With HISS, we obtain for a Si vacancy near the interface of nitrided SiO2 on the polar faces of 4H-SiC (1.3 Å into the 4H-SiC from interface 2, the C face, (000-1), of 4H-SiC against nitrided SiO2, at a site bonded to 2 C + 2 N) (remark: one site in one model; the defect moves or rebonds away from this site; includes a wider rearrangement of the stack; not converged with the cell's size; the same calculation in HSE06 missed its lab check) an effective correlation energy U (negative for negative-U behavior), charge state +1 of -0.04 eV and an effective correlation energy U (negative for negative-U behavior), charge state 0 of 0.63 eV.